Calculations on PbThO4 (lead thorium oxide) (Pca2_1, orthorhombic) with HSE06+D3 yield a computed bandgap of 2.24 eV.

Calculations on Li2CdSiSe4 (I-42m) with HSE06+D3 yield a computed bandgap of 3.10 eV.

Calculations on Rb2SnO3 (rubidium tin oxide) (Cmcm, orthorhombic) with HSE yield a computed bandgap of 3.94 eV.

With r²SCAN, we obtain for Be2Ge2AsP3 (Pc, monoclinic) a computed bandgap of 0.97 eV.

Calculations on Hf3Si2N6 (P6_3/mmc, hexagonal) with r²SCAN yield a computed bandgap of 0.00 eV.

Calculations on Ga7In7Ag13TlO28 (P3, trigonal) with HSEsol yield a computed bandgap of 1.68 eV.

Calculations on Ta32Se5S8 (C2/m) with r2SCAN+rVV10 yield a computed bandgap of 0.00 eV.

With r²SCAN, we obtain for Fe3Ga2 (P4/mmm) a computed bandgap of 0.00 eV.